Simulation summary

crystal & space group & case & functional & remark & structural energy difference relative to the Imma form [meV per atom] \\
\hline
magnesium gallate (MgGa$_2$O$_4$) & R3m & - & PBE+D3(BJ) & doubtful: it includes the strain energy of another functional's geometry & 5.64 \\
MoW & Imma & started as C2/m & LDA & doubtful: it includes the strain energy of another functional's geometry & -0.18 \\
rutile MgF2 & P42/mnm & - & PBE & - & -95.73 \\
SrRuO3 & Cmcm & - & r2SCAN & doubtful: it includes the strain energy of another functional's geometry & 89.10 \\